First-principles data

formula	system	functional	Q_Bader(Si), mean [e]
cation-deficient wurtzite Al0.75Sc0.25N with 2.08% of cation sites vacant to compensate Si on 6.25% of cation sites	(0001) film, -2% biaxial strain, one Al32Sc12Si3N48 SQS	r²SCAN+rVV10	3.15